polar orthorhombic (Pca21) HfO2 with Sc on 6.25% of the cation sites and compensating vacancies on 1.56% of the O sites, (111) film at -2% biaxial strain, one quasi-random Hf30Sc2O63 cell, uniform polarization reversal through the tetragonal structure / r2SCAN+rVV10 (remark: the tetragonal structure is no minimum here, so the path may pass by others) / transition-state volume per cation: 32.70 Å³ / calculated band-gap energy (at the transition state): 4.4 eV
Si0.5Ge0.5(100)-(2×1) with the dangling bond of every dimer atom saturated by one H, Al atom (in AlCl2; bonded to 2 Cl, and to Si of the surface) of the adsorbed product of the step Si-H* + AlCl3 → Si-AlCl2* + HCl, θ = 0.82 nm⁻² / HSE06 ΔSCF on r2SCAN+rVV10 geometries (remark: not checked against measurements; one random arrangement of the alloy; the product may have lower forms) / XPS chemical shift of Al 2p3/2 vs. Al bonded to 3 Cl in AlCl3(g): -3.29 eV
a-InGaZnO (In:Ga:Zn = 4:1:1), Zn atom (bonded to 4 O; 3.07 Å from the defect) at an O vacancy with one H 2.6 Å away (charge -1; as H on metal; the missing O was bonded to 3 In and 1 Zn; the metals nearest to the vacant site are Ga at 1.7 Å, In at 1.7 Å, In at 2.5 Å, In at 2.9 Å and Zn at 3.2 Å) / LAK on r2SCAN geometries (remark: such values missed their lab check; a learned potential made the glass; metals trap two of the electrons, and in HSE06 such forms are almost never as stable as charge +1) / electric quadrupole interaction constant C_Q(⁶⁷Zn): -13.8 MHz
amorphous gallium-zinc oxide (1:1 Ga:Zn), Ga atom (bonded to 4 O; 2.16 Å from the defect) at an O vacancy (charge +2; the missing O was bonded to 2 Ga and 1 Zn; nearest metals Zn at 1.6 Å, Ga at 2.2 Å, Ga at 2.6 Å, Zn at 3.2 Å and Ga at 3.3 Å) / r²SCAN (remark: not checked against measurements; a learned potential made the glass; includes a lasting rearrangement of the glass; without the cell's charged background, about 0.2 eV higher per unit of positive charge; with the core hole its sign may differ) / initial-state Ga 1s core-level shift (CLS) from the mean Ga binding energy in the defect-free film: 0.84 eV / Ga 1s BE shift (initial state only, same atom, defective minus pristine): 0.42 eV
niobium impurity at the (10-13)[1-210] symmetric tilt boundary in hexagonal close-packed ruthenium, replacing the least crowded ruthenium atom, one solute atom for every 0.67 nm² / r²SCAN (remark: this method missed its lab check) / segregation energy from substitutional solution in bulk ruthenium (negative when the solute is bound): -0.59 eV
Ge, Mg on a lattice site, at the measured lattice, charge -2, Td symmetry, atom: the defect's Mg, with 4 Ge as neighbours / r²SCAN (remark: the cell may be too small) / Einstein wavenumber ν̃_E in the stiffest direction with the remaining atoms held fixed: 322 1/cm / middle principal Einstein frequency of the atom with the rest of the lattice held fixed: 322 1/cm / single-atom vibrational frequency in the softest direction with all other atoms frozen: 321 1/cm
gaseous IF7, name: iodine heptafluoride / binary-encounter-Bethe (BEB) theory on Hartree-Fock orbitals with an ωB97M-V threshold (remark: this method missed its lab check) / total electron ionization (EI) cross-section maximum: 9.35 Å²
aqueous-phase oxidation of AlCl2(H2O)-SbH2 (a model cluster for AlSb) with Br2 at the Al-Sb bond, 3 extra explicit waters, c(etchant) = 1 mol/L, oxidation in one step / LC-ωPBE-D3(BJ)/SMD//B3LYP-D4 (remark: this method missed its lab check; includes the metal's uptake of water; the metal may hold too few waters) / complexation free energy at 25 °C (reactant complex minus separated reactants): -2.0 kJ/mol / Gibbs free energy change from the separated reactants to the product complex at 25 °C: -344.9 kJ/mol
reaction Rh(EtCp)(chd)* → Rh(cyclo[C(CHCH3)CHCHCHCH])(chd)* + H* on Rh(111) precovered with 5.7 NH per nm², 1.57 nm² cell, chd: 1,3-cyclohexadiene / harmonic transition-state theory on RPBE//rev-vdW-DF2 (remark: the barrier may be too high, as the path starts above the reactants' lowest state; may be too fast, as any rise to the separated fragments isn't counted; the reactant is unbound in this method, so this means little) / log10 of the forward rate coefficient in s⁻¹ at 200 °C: -8.3 / log10 of the forward rate coefficient in s⁻¹ at 300 °C: -4.5 / log10 of the forward rate coefficient in s⁻¹ at 400 °C: -1.9
Zn2SnO4 (P4122):Zr_Sn 25%, 3.1×10²¹ cm⁻³, periodic dopants in charge state q = 0, undoped lattice parameters from r2SCAN, w/o SOC / TASK on r2SCAN geometries (remark: not checked against measurements) / mean energy of the Zr d level in the conduction band relative to the VBM: 5.81 eV / lower edge of the resonant Zr d level in the CB with respect to the VBM: 5.11 eV / upper edge of the Zr d level in the conduction band relative to the VBM: 6.40 eV / occupancy of the Zr d level in the conduction band: 0.0 % / Zr weight (Zr d level in CB): 66 %
rutile GeO2 (P42/mnm, #136), complex of Ge-site Si and Ge-site Ga, charge +1, spin 1, about Cs symmetry, nucleus: Si with 6 O at 1.73 to 1.85 Å, part of the defect, 4.62 Å from the atom with the most spin / PBEsol on HSE06 geometries (remark: not a gapped ground state in this method; the isotropic part lacks core polarization) / Fermi-contact hyperfine coupling a for silicon-29: 8.59 MHz / anisotropic ²⁹Si hyperfine constant b (A∥ = a + 2b): -0.13 MHz
monoclinic ZrO2 (P21/c), S on O's site, charge +1, spin 1/2, on the O site with 3 Zr at a mean 2.09 Å, about C1 symmetry, nucleus: Zr with 6 O at 2.07 to 2.20 Å and 1 S at 2.47 Å, 2.47 Å from the atom with the most spin / PBEsol on HSE06 geometries (remark: this charge is never the stable one; the isotropic part is numerically unsure by about 3 MHz; the isotropic part lacks core polarization) / ⁹¹Zr isotropic hyperfine coupling constant: 6.63 MHz